First-principles data

At the hybrid DFT (HSE06) level, cobalt at the scandium position (Co_Sc) in ordered Sc₀.₁₂₅Al₀.₈₇₅N [Cm, #8] (alloy with an ordered atomic arrangement) (remark: this method missed its lab check) shows a maximum stable charge state of 2 e and a lowest stable charge state q of -1 e.

At the DD-RSH-CAM level, carbon at the indium position (C_In) in ordered In₀.₁₂₅Al₀.₈₇₅N [Cm, #8] (alloy with an ordered atomic arrangement) (remark: this method missed its lab check) shows a maximum stable charge state of 1 e and a lowest stable charge state q of -1 e.